DFT results

With HSE06 on r²SCAN geometries, we obtain for an O atom (bonded to 1 In, 1 Ga and 1 Zn; 3.84 Å from the defect) at an O vacancy holding one H (charge +1; as H on metal; the missing O was bonded to 2 In and 2 Zn; nearest metals In at 1.9 Å, In at 2.4 Å, Zn at 2.8 Å, Zn at 2.8 Å and Zn at 3.0 Å) in amorphous InGaZnO4 quenched at 270 K/ps (remark: such values missed their lab check; a learned potential made the glass) a C_Q (e²qQ/h) of ¹⁷O of 4.71 MHz.

With r2SCAN, we obtain for an O atom (bonded to 2 Ga and 2 Zn; 2.66 Å from the defect) at an O vacancy holding one H (charge -1; as H on metal; the missing O was bonded to 3 Ga; nearest metals Ga at 1.8 Å, Ga at 2.0 Å, Ga at 2.3 Å, In at 2.8 Å and Ga at 2.9 Å) in amorphous In-Ga-Zn oxide (In:Ga:Zn = 1:4:1) (remark: such values missed their lab check; a learned potential made the glass; metals trap two of the electrons, and in HSE06 such forms are almost never as stable as charge +1; includes a lasting rearrangement of the glass) a C_Q (e²qQ/h) of ¹⁷O of -3.33 MHz and a η (EFG) of 0.79.